Calculated properties

We ran r²SCAN on CaCu₂Sn₂ in C2/m and found that its enthalpy of formation is -0.3 eV atom⁻¹. When TiNiPt2Al2 in Amm2 is calculated with r²SCAN, the electronic density of states near the Fermi level (within about 0.4 eV) is 0.646 states/eV per atom. When ZrTiSe2H2Br2 in R3m (1 + 1 superlattice) is calculated with LDA (remark: doubtful: it includes the strain energy of another functional's geometry), the enthalpy of formation is -1.2 eV atom⁻¹. We ran GGA-PBEsol on AlB2-type TiB2 in P6/mmm and found that its enthalpy of formation is -1.1 eV atom⁻¹. As measured, TiB2 (P6/mmm) has a formation enthalpy of -77.4 kcal/mol (298 K, oxygen bomb calorimetry).